Calculated properties

- BiTiRuO6 (No. 149), at 300 K: r2SCAN cubic anharmonic force as a percentage of the harmonic force at classical thermal displacements 15, percentage contribution of four-phonon processes to the scattering of heat-carrying phonons 15, wave-like tunneling share of κ_L in percent 16
- Tb3ONSe2 (No. 12), at 600 K: r2SCAN cubic anharmonic force as a percentage of the harmonic force at classical thermal displacements 22, percentage contribution of four-phonon processes to the scattering of heat-carrying phonons 18, wave-like tunneling share of κ_L in percent 10
- SrMg2O3 (No. 71), at 600 K: r2SCAN cubic anharmonic force as a percentage of the harmonic force at classical thermal displacements 20, percentage contribution of four-phonon processes to the scattering of heat-carrying phonons 17, wave-like tunneling share of κ_L in percent 10
- barium tellurate (BaTeO4) (No. 14), at 300 K: r2SCAN cubic anharmonic force as a percentage of the harmonic force at classical thermal displacements 14, percentage contribution of four-phonon processes to the scattering of heat-carrying phonons 9, wave-like tunneling share of κ_L in percent 8
- BaLaSi4N7 (No. 186), at 600 K: r2SCAN cubic anharmonic force as a percentage of the harmonic force at classical thermal displacements 18, percentage contribution of four-phonon processes to the scattering of heat-carrying phonons 14, wave-like tunneling share of κ_L in percent 29
- Ba2Sb2O7 (Imma), at 600 K: r2SCAN cubic anharmonic force as a percentage of the harmonic force at classical thermal displacements 21, percentage contribution of four-phonon processes to the scattering of heat-carrying phonons 21, wave-like tunneling share of κ_L in percent 35
- Mg2Al2Se4S (No. 164), at 600 K: r²SCAN+rVV10 cubic anharmonic force as a percentage of the harmonic force at classical thermal displacements 27, percentage contribution of four-phonon processes to the scattering of heat-carrying phonons 15, wave-like tunneling share of κ_L in percent 8
- EuMg2Sb2 (P-3m1), at 600 K: r²SCAN+rVV10 cubic anharmonic force as a percentage of the harmonic force at classical thermal displacements 29, percentage contribution of four-phonon processes to the scattering of heat-carrying phonons 21, wave-like tunneling share of κ_L in percent 3